DFT results

With DFT (LDA), we obtain for tetragonal Ba3Sn2Te7 (I4/mmm, #139) (P = 2 GPa) (remark: doubtful) a density of states within about 0.4 eV of the Fermi energy of 0.340 states/eV per atom.